VTe2 (space group Pnnm), (210) surface / r²SCAN+rVV10 (remark: may be polar) / surface energy: 0.81 J/m2
MgInAsTe (space group Pmn21, No. 31) / r²SCAN+rVV10 / density: 4.64 g/cm³ / energy above competing phases: 40 meV/atom / cohesive energy: 3.16 eV/atom
CoIrO3 (space group C2/m) / r²SCAN+U / volume: 11.5 Å³/atom
rhombohedral LaCuO3 / G0W0 from HSE06 / least direct gap within one spin by G0W0 from HSE06: 2.81 eV / splitting of the conduction edge between the spins by G0W0 from HSE06: 0.00 eV / band gap by G0W0 from HSE06: 2.31 eV / splitting of the valence edge between the spins by G0W0 from HSE06: 0.00 eV
HgBe3O4 (space group Pmn21, No. 31) / r²SCAN+rVV10 / volume: 9.6 Å³/atom
ZnPdScF7 (space group P21/c) / r²SCAN / formation energy: -2.87 eV/atom
LuFe4B (space group P6/mmm) / r²SCAN / volume: 12.7 Å³/atom
Lu3ScV4Ge4 (space group P4mm) / r²SCAN / net magnetic moment: 0.00 μB/atom
Mo2MnIr9 (space group P63/mmc) / r²SCAN+rVV10 / largest atomic moment: 3.63 μB / magnetisation: 0.24 T / size of the spin polarisation at Fermi level: 40 % / lead of parallel spins over the best other order: 14.2 meV per magnetic atom
Co6Pd3C (space group P63/mmc, No. 194) / r²SCAN / density: 9.35 g/cm³ / energy above competing phases: 411 meV/atom / cohesive energy: 4.43 eV/atom / states at Fermi level: 0.76 per eV per atom
MnZrO3 (space group R3c, No. 161) / r²SCAN+U / formation energy: -3.06 eV/atom
Ni2TiSiO6 (space group P21/c, No. 14) / r²SCAN+U / density: 4.59 g/cm³ / energy above competing phases: 58 meV/atom